PBEsol run on ZrNbSe4 [I-4m2], -0.5% uniaxial strain along [001] (remark: doubtful) finished: intraband plasma energy for polarisation parallel to the c axis = 2.413 eV